Calculated properties

r²SCAN+D3(BJ) predicts that Sr2TeI2 in R-3m has a conduction-band effective mass of 0.63 mₑ.